First-principles data

Q: What does GGA-PBE give for MgZnO2 (Pmn21, No. 31) (uniaxial strain ∥ [010]: -3%)?
A: The volume is 12.2 Å³/atom.